crystal & space group & functional & formation energy per atom [eV/atom] \\
\hline
InB5As6 & Amm2 & rev-vdW-DF2 & 0.59 \\